[SevenNet-0 (machine-learned potential)] RuRh (space group No. 12), (001) slab, 12.3 Å thick: surface energy γ = 2.20 J/m²
[GGA-PBE] ordered In₀.₂Al₀.₈Sb (space group No. 160), (11-20) slab, 6.7 Å thick: surface energy γ = 0.50 J/m²